At the HSE06 on r2SCAN geometries level, vacancy-assisted Ni migration in zirconium(III) nitride (ZrN) (Fm-3m) (replacing nitrogen, with a nitrogen-site vacancy as its partner) (remark: not checked against measurements; a hybrid on so coarse a k-mesh is unreliable in a metal; activation energies built on it missed their lab check) shows a migration barrier (in all three dimensions) of 2.97 eV.